Calculated properties

| Compound | Symmetry | System | Method | Result |
|---|---|---|---|---|
| CdZn₃Se₃Te | P3m1 | +1.5% [11-20] uniaxial strain, lateral dimensions fixed | optPBE-vdW | lowest zone-center optical phonon frequency (negative if imaginary) 26.70 cm⁻¹ |
| Mg2IrAl3 | R-3m | - | SevenNet-l3i5 (machine-learned potential) | lowest zone-center optical phonon frequency (negative if imaginary) 88.46 cm⁻¹ |
| ordered YP₀.₇₅Sb₀.₂₅ | Cmmm | fixed Y₄As₃Sb cell | DFT (PBEsol) | lowest zone-center optical phonon frequency (negative if imaginary) 91.55 cm⁻¹ |
| AgGaTe₂ | I-42d | (110) biaxial strain, ε = +3% | r2SCAN meta-GGA | lowest zone-center optical phonon frequency (negative if imaginary) 31.83 cm⁻¹ |
| Mg₂As₂O₇ | C2/m | P = 15 GPa | PBEsol0 | lowest zone-center optical phonon frequency (negative if imaginary) -114.9 cm⁻¹ |
| HfZrO4 | Pc | -1% biaxial strain in the (001) plane | r2SCAN meta-GGA | lowest zone-center optical phonon frequency (negative if imaginary) 130.7 cm⁻¹; average electronic part of the relative permittivity 4.878; directionally averaged long-wavelength refractive index 2.208 |
| MgV2O6 | C2/m | -2.4% biaxial strain in the (010) plane | DFT (PBEsol) | lowest zone-center optical phonon frequency (negative if imaginary) 108.6 cm⁻¹ |
| Ti₃VCN | Imm2 | - | DFT (PBEsol) | lowest zone-center optical phonon frequency (negative if imaginary) 209.4 cm⁻¹ |